## amorphous Al2O3 with 7.2 OH per 100 Å² of surface, reaction C5H15N2Si* + H* → CH4 + C4H12N2Si* at a full inhibitor layer of tris(dimethylamino)(methyl)silane (bound by SiMe(NMe2)3 + H* → SiC5H15N2* + C2H7N; 1.8 per nm²), 1.11 nm² supercell
transition-state theory on ωB97M-V//r2SCAN+rVV10 results
remark: r2SCAN+rVV10 missed its lab check on layers' densities and losses; one patch of a glass that a learned potential made; the slab has a lower form; with estimated vibrations
log10 of the rate constant of the forward reaction in s⁻¹ (250 °C): -2.0

## bare Cu(111), reaction C4H9S* → C4H9* + S* at a full inhibitor layer of butanethiol (bound by BuSH → C4H9S* + ½ H2; 6.1 per nm²), 1.48 nm² cell
transition-state theory on optB88-vdW//r2SCAN+rVV10 results
remark: r2SCAN+rVV10 missed its lab check on layers' densities and losses
log10 of the rate constant of the forward reaction in s⁻¹ (250 °C): -0.3

## amorphous SiO2 with 4.1 OH per 100 Å² of surface, reaction C4H11O2Si* + H* → C4H10 + H2O2Si* at a full inhibitor layer of butyltrihydroxysilane (bound by Si(nBu)(OH)3 + H* → SiC4H11O2* + H2O; 2.8 per nm²), 1.45 nm² supercell
transition-state theory on optB88-vdW//r2SCAN+rVV10 results
remark: r2SCAN+rVV10 missed its lab check on layers' densities and losses; a higher saddle may lie on the way; one patch of a glass that a learned potential made; the slab has a lower form; with estimated vibrations
log10 of the rate constant of the forward reaction in s⁻¹ (250 °C): -11.7

## amorphous WO3 with 4.1 OH/nm² (model of the native oxide on W), reaction C2H5O* → C2H4 + O* + H* at a full inhibitor layer of ethanol (bound by EtOH + OH* → C2H5O* + H2O; 3.4 per nm²), 1.46 nm² supercell
transition-state theory on rev-vdW-DF2//r2SCAN+rVV10 results
remark: r2SCAN+rVV10 missed its lab check on layers' densities and losses; a lower path may exist; may be too low, as electrons probably enter the slab's coarsely sampled conduction band; one patch of a glass that a learned potential made; with estimated vibrations
log10 of the rate constant of the forward reaction in s⁻¹ (250 °C): -1.4